First-principles data

crystal	space group	case	method	remark	result
Ta₇Cr₆	-	film with its surfaces parallel to the (101̄1) planes, about 8 Å thick, with W for the outermost Cr	r²SCAN	-	E_vac − EF 4.2 eV
Hg₃Zn₂Se₅	Cm	point defect Hg_Se× (site 4 of 5), 30-atom cell, from the pure elements	rev-vdW-DF2	doubtful: it includes the strain energy of another functional's geometry	ΔEf 1.3 eV
Zr2S3	P-31c	Ti substituting for Zr (site 2 of 3), 1 in 16	r²SCAN	-	ΔE_sub 0.4 eV
Mg₂Cd₃ZnS₆	P3m1	point defect Cu_Cd (site 1 of 3), 1 in 12	N12	doubtful: the moment doesn't fit the electron count, so bands are partly filled on this k-mesh	net spin magnetization integrated over the cell 0.776 μ_B; maximum local spin moment 0.270 μ_B
Au₃Ag₂	P4/m	-	EAM (force field)	-	mean atomic volume 17 Å^3/atom
Co₃Ni₅	Pmm2	point defect Co_Ni× (site 5 of 5), 32-atom cell	r²SCAN	-	average DOS within approximately ±0.4 eV of the Fermi level 1.026 states/eV per atom; spin polarization ratio near the Fermi energy -73.88 %; net spin magnetization integrated over the cell 37.95 μ_B; maximum local spin moment 1.973 μ_B
Ti3CrN4	Pmmm	Mn substituting for Ti (site 2 of 2), 1 in 12	r²SCAN	-	ΔE_sub 2.5 eV
MgRh₂Al	P4/mmm	-	GGA-PBEsol	-	K0 161 GPa
BiAs₂S₄	P1	-	r²SCAN	-	length of lattice vector a 7.108 angstrom; b-axis lattice constant 7.513 angstrom; lattice parameter c 8.022 angstrom
MnPt7Si2	I4/mmm	(100) surface, 5.9 Å film	HSE	not the ground state	E_vac − EF 5.1 eV
Ru₅Rh₃Pt₂	P3m1	-	HSE	-	average DOS within approximately ±0.4 eV of the Fermi level 0.860 states/eV per atom
MnSn₄Te₅	I4	-	r²SCAN	-	mean atomic volume 31 Å^3/atom
Ag2GaBS4	I-4	(100) surface, 11.0 Å film	GGA-PBEsol	-	specific surface energy 0.7 J/m²
Sb₂SeTe₂	P2/m	2D sheet, 1 layer	r2SCAN+D3(BJ)	-	EA 4.5 eV
TaMo5	P-3m1	(11-20) surface, 6.7 Å film	r²SCAN	doubtful	average DOS within approximately ±0.2 eV of the Fermi level 0.908 states/eV per atom
Ca₂Pd₆As₃	P31m	-	TM	-	average DOS within approximately ±0.4 eV of the Fermi level 0.357 states/eV per atom